{"formula": "oxygen vacancy with H added, close to the interface between Al2O3 and As-terminated In0.5Ga0.5As(001)", "case": "2.8 Å into the amorphous Al2O3 from interface 1, the upper As-terminated (001) face of In0.5Ga0.5As against Al2O3", "xc": "HSE06 hybrid DFT", "remark": "one site in one model; one charge is only metastable; the glass itself may hold the carrier; this method missed its lab check", "transition level above valence band of In0.5Ga0.5As (+1/0) [eV]": 1.26}